Simulation summary

erbium oxyfluoride (space group P4/nmm); GGA-PBEsol; E<sub>f</sub>: -3.6 eV/atom
Bi<sub>2</sub>InSbTe<sub>6</sub> (space group Cm); r²SCAN; hole effective mass m<sub>h</sub>* harmonically averaged over directions: 0.364 m_0
K<sub>3</sub>H<sub>2</sub>F (space group P-3m1); WC; electron effective mass: 0.56 m_0
CsRbIn<sub>2</sub>O<sub>2</sub> (space group Cm); SOGGA (remark: doubtful); relative permittivity ε<sub>r</sub> (electronic contribution, averaged over directions): 5.892; mean long-wavelength refractive index: 2.427